First-principles data

When Br<sub>4</sub>Cl<sub>4</sub>CrLi<sub>5</sub> (Cmmm) is calculated with r2SCAN+U, the mean spins with what they induce (Cr) is 3 μB.

When Co<sub>12</sub>Ni<sub>17</sub> (I-43m) is calculated with r2SCAN, the magnetisation is 1.27 T and the spin polarisation at Fermi level is -67 %.

We ran r2SCAN+U on tusionite (B<sub>2</sub>MnO<sub>6</sub>Sn) and found that its distance to the next valence band of its spin is 0.05 eV.

When Ag<sub>2</sub>AuSn (I-4m2) is calculated with r2SCAN, the electrons per atom (filled shells, Ag 4d) is 9.8, the band centre from the Fermi level (filled shells, Ag 4d) is -5.11 eV, the electrons per atom (filled shells, Au 5d) is 9.7, the band centre from the Fermi level (filled shells, Au 5d) is -4.83 eV, the electrons per atom (filled shells, Sn 5s) is 1.7 and the band centre from the Fermi level (filled shells, Sn 5s) is -7.43 eV.

We ran r2SCAN on Ge<sub>3</sub>IrSr<sub>3</sub> (Cmcm) and found that its mean Bader charge (Sr) is 1.31 e, its mean Bader charge (Ir) is -1.24 e and its mean Bader charge (Ge) is -0.90 e.

When Li15(NH)7(NH2) (Pc) is calculated with r2SCAN with spin–orbit coupling, the valence spin splitting is 0.00 meV and the conduction spin splitting is 0.00 meV.

When BLa<sub>2</sub>Pt<sub>6</sub>Sn (R-3m) is calculated with r2SCAN, the electrons per atom (filled shells, La 5d) is 2.0, the band centre from the Fermi level (filled shells, La 5d) is -3.35 eV, the electrons per atom (filled shells, La 4f) is 0.2, the band centre from the Fermi level (filled shells, La 4f) is -2.79 eV, the electrons per atom (filled shells, Pt 5d) is 8.9 and the band centre from the Fermi level (filled shells, Pt 5d) is -3.69 eV.

When Ba2Sn2Ge (C2/m) is calculated with r2SCAN, the mean interband ε2 from 800 to 2500 nm is 20.